Computed values

a learned potential, quasi-harmonic to first order, on a structure that the potential relaxed and DFT didn't predicts that PrNi2As2 (No. 139) has a mean linear thermal expansion at 300 K by a learned potential of 14.7 10⁻⁶/K, a mean linear thermal expansion from 300 to 1000 K by a learned potential of 15.3 10⁻⁶/K, a mean Grüneisen parameter at 300 K by a learned potential of 2.22, a thermal pressure coefficient at 300 K by a learned potential of 5.31 MPa/K, a thermal expansion along a at 300 K by a learned potential of 16.4 10⁻⁶/K and a thermal expansion along b at 300 K by a learned potential of 16.4 10⁻⁶/K.
PET-OMat, quasi-harmonic to first order (on a structure that the potential relaxed and DFT didn't) gives Dy2NiAs2 (No. 194) a mean linear thermal expansion at 300 K by a learned potential of 9.1 10⁻⁶/K, a mean linear thermal expansion from 300 to 1000 K by a learned potential of 9.5 10⁻⁶/K, a mean Grüneisen parameter at 300 K by a learned potential of 1.32, a thermal expansion along a at 300 K by a learned potential of 17.0 10⁻⁶/K, a thermal expansion along b at 300 K by a learned potential of 17.0 10⁻⁶/K and a thermal expansion along c at 300 K by a learned potential of -6.5 10⁻⁶/K.
a learned potential, quasi-harmonic to first order, on a structure that the potential relaxed and DFT didn't predicts that Tm2Cd5Zn2 (No. 12) has a mean linear thermal expansion at 300 K by a learned potential of 19.7 10⁻⁶/K, a mean Grüneisen parameter at 300 K by a learned potential of 2.05 and a thermal pressure coefficient at 300 K by a learned potential of 4.02 MPa/K.
a learned potential, quasi-harmonic to first order, on a structure that the potential relaxed and DFT didn't predicts that LaY2Tc (Pnma) has a mean linear thermal expansion at 300 K by a learned potential of 9.1 10⁻⁶/K, a mean Grüneisen parameter at 300 K by a learned potential of 1.11, a thermal pressure coefficient at 300 K by a learned potential of 1.61 MPa/K, a thermal expansion along a at 300 K by a learned potential of 19.2 10⁻⁶/K, a thermal expansion along b at 300 K by a learned potential of 12.6 10⁻⁶/K and a thermal expansion along c at 300 K by a learned potential of -4.7 10⁻⁶/K.